1. rhombohedral MgTi$_{4}$S$_{8}$ (R$\bar{3}$m), chlorine on the sulfur site (Cl$_{S}$) (3-fold site), 1/32 substitution: hybrid DFT (HSE06) substitution energy E$_{sub}$ -0.56 eV
2. orthorhombic Ba$_{2}$F$_{5}$ (Ibam), selenium on the fluorine site (Se$_{F}$) (site 2 of 3), 1/20 substitution: DFT (PBEsol) substitution energy E$_{sub}$ -3.58 eV
3. φ-AgIn$_{2}$ (I4/mcm), tungsten on the silver site (W$_{Ag}$), 1/8 substitution: DFT (r2SCAN) substitution energy E$_{sub}$ 2.36 eV
4. trigonal SiBi$_{4}$Te$_{7}$ (P$\bar{3}$m1), tin on the bismuth site (Sn$_{Bi}$) (site 1 of 2), 1/16 substitution: rVV10 substitution energy E$_{sub}$ 0.07 eV
5. tetragonal CrPt$_{6}$In (P4/mmm), lead on the indium site (Pb$_{In}$), 1/4 substitution: DFT (PBEsol) substitution energy E$_{sub}$ 1.38 eV
6. tetragonal NbRh$_{4}$Al$_{5}$ (P4/mmm), tantalum on the niobium site (Ta$_{Nb}$), 1/4 substitution: MACE-MPA-0 (machine-learned potential) substitution energy E$_{sub}$ 0.18 eV
7. trigonal MgLaAg (P31m), cadmium on the silver site (Cd$_{Ag}$) (next to 3 La and 6 Mg), 1/9 substitution: SG4 substitution energy E$_{sub}$ 0.05 eV
8. kesterite-type Cu$_{2}$ZnGeTe$_{4}$, tin on the zinc site (Sn$_{Zn}$), 1/4 substitution: r²SCAN+rVV10 (remark: doubtful) substitution energy E$_{sub}$ 1.77 eV
9. tetragonal PtS, molybdenum on the platinum site (Mo$_{Pt}$), 1/16 substitution: BEEF-vdW (remark: doubtful) substitution energy E$_{sub}$ 2.27 eV
10. V (Im-3m), Lu substituting for V, 1 in 32: DFT (r2SCAN) substitution energy E$_{sub}$ 2.11 eV
11. rhombohedral Zn$_{4}$S$_{3}$Se (R3m), copper on the zinc site (Cu$_{Zn}$) (site 3 of 4), 1/16 substitution: MACE-MPA-0 (machine-learned potential) substitution energy E$_{sub}$ 1.27 eV
12. tetragonal MgAl$_{2}$Se$_{4}$ (P$\bar{4}$2m), sulfur on the selenium site (S$_{Se}$), 1/16 substitution: MACE-MPA-0 (machine-learned potential) substitution energy E$_{sub}$ -0.25 eV